W(110) (bare) vs. AlN(0001) (top Al atoms: 75% NH2, 25% NH3), initial uptake of tetrakis(dimethylamido)hafnium after the inhibitor bis(dimethylamino)dimethylsilane (100 Pa; a full layer wherever it stays), P_prec = 10 Pa | transition-state theory on optB88-vdW//r²SCAN+rVV10 (no better than guessing on published processes) (remark: r2SCAN+rVV10 missed its lab check on sticking probabilities; first steps on ideal surfaces, not a film's selectivity; this approach missed its lab check on selectivity; uptake on W(110) may be too high) | lg of the substrate-to-substrate uptake rate ratio, W(110) divided by AlN, T = 150 °C -12.4 | lg of the substrate-to-substrate uptake rate ratio, W(110) divided by AlN, T = 250 °C -10.5 | lg of the substrate-to-substrate uptake rate ratio, W(110) divided by AlN, T = 350 °C -9.2